DFT results

* MgZnO2 [Cmmm], +1% biaxial strain in the (001) plane: PET-MAD-S 1.6 (machine-learned potential) cell volume per atom 12.4 Å³ per atom
* ordered Al0.5Ga1.5Te3 [P1]: HSE06 (remark: doubtful: it includes the strain energy of another functional's geometry) excess enthalpy over a mechanical mixture of Imm2 Al2Te3 and Imm2 Ga2Te3 0.373 meV/atom